1. Si, B–Mn defect pair (B_Si–Mnᵢ), charge +1, spin 5/2, about C3v symmetry, nucleus: Si with 4 Si at 2.35 to 2.36 Å, 4.64 Å from the atom with the most spin, mean of 3 alike: HSE06 Voronoi atomic spin population ρ 0.008 electrons, site-projected net spin of s character (PAW sphere) 0.001 electrons, p contribution to the site's PAW-sphere spin magnetisation 0.002 electrons
2. monoclinic HfO₂, Ti interstitial defect (Tiᵢ), charge -1, spin 1/2, about C1 symmetry, nucleus: Hf with 7 O at 2.03 to 2.27 Å, 5.09 Å from the atom with the most spin: HSE06 Voronoi atomic spin population ρ 0.007 electrons, N_d↑ − N_d↓ in the atom's PAW sphere 0.006 electrons
3. 3C-SiC (F-43m), N on C's site next to a vacancy of Si, 3C polytype, charge 0, spin 3/2, about C3v symmetry, nucleus: Si with 4 C at 1.84 to 1.90 Å, 1.84 Å from the atom with the most spin, mean of 3 alike: HSE06 (remark: a state with opposed spins is lower; not HSE06's ground state) Voronoi atomic spin population ρ 0.011 electrons, site-projected net spin of s character (PAW sphere) -0.004 electrons, p contribution to the site's PAW-sphere spin magnetisation -0.008 electrons, N_d↑ − N_d↓ in the atom's PAW sphere 0.012 electrons